scalar-relativistic r2SCAN gives a single gas-phase pair of neutral Mg and W atoms (lowest electronic state found, spin-unrestricted) a ⟨S**2⟩ at r = 1.2 Å of 2.16, a ⟨S**2⟩ at r = 1.3 Å of 2.18, a ⟨S**2⟩ at r = 1.4 Å of 2.21, a ⟨S**2⟩ at r = 1.5 Å of 2.26, a ⟨S**2⟩ at r = 1.6 Å of 2.29 and a ⟨S**2⟩ at r = 1.8 Å of 12.02.
LAK on r2SCAN geometries gives an O atom (bonded to 1 In, 1 Ga and 2 Zn; 2.64 Å from the defect) at an O vacancy holding one H (charge +1; as H on metal; the missing O was bonded to 1 Ga and 3 Zn; nearest metals Ga at 1.9 Å, Zn at 2.1 Å, Zn at 2.7 Å, Zn at 3.3 Å and Zn at 3.4 Å) in amorphous InGaZnO4 with a low mass density of 5.53 g cm⁻³ (remark: such values missed their lab check; a learned potential made the glass) a C_Q(¹⁷O) of 1.63 MHz.
HISS predicts that Re at the Si position (Re_Si) in β-N4Si3 (net spin 2 μB at charge -5 and 1 μB at charge -6) (remark: an unsure charge correction; this method missed its lab check) has a trap level Et − Ev (5−/6−) of 6.27 eV and a trap depth Ec − Et (5−/6−) of 0.35 eV.
harmonic transition-state theory on RPBE//rev-vdW-DF2 predicts that Mo(C2H4)Cl3* → MoCl3* + C2H4* on Mo(110) (remark: further bonds break past the saddle) has a log10(kf/s⁻¹) at 200 °C of 7.7, a log10(kf/s⁻¹) at 300 °C of 8.7, a log10(kf/s⁻¹) at 400 °C of 9.3 and a log10 of the reverse reaction rate per site in s⁻¹ at unit coverages and 300 °C of 10.4.